First-principles data

Formula  Space group  Method  Result
TlAgS  P-6m2  DFT-LDA  min. optical phonon freq. at Γ (imag. as negative) 51.93 cm-1
SnSrK2S4  I-42m  r2SCAN meta-GGA  formation enthalpy -1.42 eV atom⁻¹